We ran SOGGA11 on PbSnPd4Sc4 (P4/mbm, tetragonal) and found that its DOS within ~0.4 eV of EF is 0.510 states/eV per atom.

When Pd3Ge (Pmmn, orthorhombic) is calculated with WC, the DOS within ~0.4 eV of EF is 0.487 states/eV per atom.

We ran DFT-r2SCAN on In6NSb2PAs2 (Cm) (-1.2% biaxial strain in the (001) plane) and found that its DOS within ~0.4 eV of EF is 0.120 states/eV per atom, its energy difference ΔE with respect to the unstrained lattice is 2.216 meV per atom and its half-trace of the in-plane stress tensor (compression negative) is -1.088 GPa.

When ordered Zn0.25Hg0.75P2 (C2/m, monoclinic) (-0.75% (100) biaxial strain) is calculated with DFT (LDA), the DOS within ~0.4 eV of EF is 0.195 states/eV per atom.

We ran DFT-PBEsol on PuSi3 (P4/mmm, tetragonal) and found that its DOS within ~0.4 eV of EF is 0.926 states/eV per atom, its polycrystalline shear modulus in the Voigt-Reuss-Hill approximation is 94.33 GPa, its VRH Young's modulus is 222.6 GPa, its elastic stiffness coefficient c11 is 231.6 GPa, its elastic stiffness coefficient c12 is 58.39 GPa and its elastic stiffness coefficient c13 is 61.99 GPa.

When Re2WNbTe8 (Pmm2, orthorhombic) is calculated with r2SCAN+rVV10, the DOS within ~0.4 eV of EF is 0.460 states/eV per atom.

When SnVTa2Se8 (P3m1, trigonal) (-2% uniaxial strain parallel to [11-20]) is calculated with BEEF-vdW, the DOS within ~0.4 eV of EF is 0.478 states/eV per atom, the degree of spin polarisation around EF is 31.81 % and the maximum local spin moment is 1.297 μ_B.

We ran HISS+SOC on GaMoHf4 (P4/mcc, tetragonal) (using the Hf4FeGa cell parameters) and found that its DOS within ~0.4 eV of EF is 0.756 states/eV per atom.

When TaRuCoGa (F-43m) is calculated with DFT-PBEsol, the DOS within ~0.4 eV of EF is 0.599 states/eV per atom, the degree of spin polarisation around EF is 39.29 % and the maximum local spin moment is 0.803 μ_B.

When Zn6PtNiRh4 (I4/mmm, tetragonal) is calculated with DFT-r2SCAN, the DOS within ~0.4 eV of EF is 0.521 states/eV per atom.

We ran r2SCAN+rVV10 on Pt4TaS7Se3 (P3m1, trigonal) (+6.75% shear, axes [1-100] and [0001]) and found that its DOS within ~0.4 eV of EF is 0.208 states/eV per atom.

When Ruddlesden–Popper V2Sr3O7 (+1.2% uniaxial strain parallel to [100]) is calculated with DFT-r2SCAN, the DOS within ~0.4 eV of EF is 0.319 states/eV per atom, the degree of spin polarisation around EF is 93.88 %, the maximum local spin moment is 1.011 μ_B, the energy difference ΔE with respect to the unstrained lattice is 1.033 meV per atom and the axial stress under uniaxial loading (tensile positive) is 2.499 GPa.

We ran HISS on Pd5Ag2Cu2Sn3 (Imm2) and found that its DOS within ~0.4 eV of EF is 0.276 states/eV per atom.

We ran TM on GaNiMo4S8 (F-43m, cubic) and found that its DOS within ~0.4 eV of EF is 0.462 states/eV per atom.

When Co6PtIrSi4 (Pm, monoclinic) (+1% (001) biaxial strain) is calculated with DFT-r2SCAN, the DOS within ~0.4 eV of EF is 0.548 states/eV per atom, the degree of spin polarisation around EF is -34.89 % and the maximum local spin moment is 1.283 μ_B.

When VTiHf2O8 (Pmm2, orthorhombic) (+1.6% uniaxial strain parallel to [010]) is calculated with DFT (LDA), the DOS within ~0.4 eV of EF is 0.256 states/eV per atom, the degree of spin polarisation around EF is 78.35 % and the maximum local spin moment is 0.858 μ_B.

We ran r2SCAN+rVV10 on Mn3VTe8 (R-3m, rhombohedral) and found that its DOS within ~0.4 eV of EF is 0.428 states/eV per atom, its degree of spin polarisation around EF is 57.64 % and its maximum local spin moment is 3.619 μ_B.

When MnSr3N3 (P6_3/m, hexagonal) (without spin polarization) is calculated with DFT-PBEsol, the DOS within ~0.4 eV of EF is 0.701 states/eV per atom and the energy relative to the FM-initialized state is 115.9 meV per Mn atom.

When MoCoGe (Pnma) (on the lattice of NbCoGe) is calculated with AM05, the DOS within ~0.4 eV of EF is 0.910 states/eV per atom.

When Al6NbTi (Cmme, orthorhombic) is calculated with LAK, the DOS within ~0.4 eV of EF is 0.279 states/eV per atom.

When Ti4CoNi8Al3 (P4/mmm) (at 8 GPa) is calculated with HSEsol, the DOS within ~0.4 eV of EF is 0.396 states/eV per atom, the degree of spin polarisation around EF is 30.02 % and the maximum local spin moment is 2.042 μ_B.

When ordered Si1.5Sn0.5C (P3m1, trigonal) (under 12 GPa pressure) is calculated with DFT-HSE06, the DOS within ~0.4 eV of EF is 0.095 states/eV per atom.

When Nb12MoW3 (I4/mmm) is calculated with DFT-r2SCAN, the DOS within ~0.4 eV of EF is 1.079 states/eV per atom.

We ran DFT-PBEsol on Ni8Zn5HgGe2 (Cmmm) and found that its DOS within ~0.4 eV of EF is 0.499 states/eV per atom.

We ran BEEF-vdW on C14 NbCo2 (P63/mmc) and found that its DOS within ~0.4 eV of EF is 1.584 states/eV per atom, its degree of spin polarisation around EF is -12.53 % and its maximum local spin moment is 1.109 μ_B.

When C12H8Br2AuN4 (P-1) (at 2.5 GPa) is calculated with rVV10 (remark: doubtful: the average over energy may be far from the value at the Fermi level itself, and can even change the other way), the DOS within ~0.4 eV of EF is 0.104 states/eV per atom.

When PtNiCo2La2 (Pmma, orthorhombic) (Pmma ordering, 100% unlike pairs) is calculated with DFT-PBEsol, the DOS within ~0.4 eV of EF is 0.859 states/eV per atom, the degree of spin polarisation around EF is -16.30 %, the maximum local spin moment is 0.451 μ_B and the energy difference ΔE with respect to the Pmma arrangement having 0% dissimilar-atom pairs is -50.43 meV per atom.

We ran TASK on SnPt3Te8 (P2/m) (-4.5% biaxial strain in the (010) plane, other dimensions held) and found that its DOS within ~0.4 eV of EF is 0.295 states/eV per atom.

When Mo2NbZrS8 (P-6m2, hexagonal) is calculated with DFT (LDA), the DOS within ~0.4 eV of EF is 0.319 states/eV per atom.

We ran DFT-r2SCAN on Fe2AgSbTe4 (Aem2, orthorhombic) (remark: not the ground state) and found that its DOS within ~0.4 eV of EF is 0.561 states/eV per atom, its degree of spin polarisation around EF is -40.38 %, its maximum local spin moment is 3.349 μ_B and its relative energy E_rel (reference: I-42m ordering) is -8.203 meV per atom.

We ran optB88-vdW on C4N5S3 (P-1, triclinic) (under 4 GPa pressure) and found that its DOS within ~0.4 eV of EF is 0.152 states/eV per atom.

When NiCuCo2Mo4 (Pmm2, orthorhombic) is calculated with DFT-r2SCAN, the DOS within ~0.4 eV of EF is 0.787 states/eV per atom.